DFT results

In₂Te [P-3m1], bismuth atom occupying a tellurium lattice site (Bi_Te), substitution level 1/9 by r2SCAN+SOC (remark: doubtful) → density of states within about 0.4 eV of the Fermi level 0.267 states/eV per atom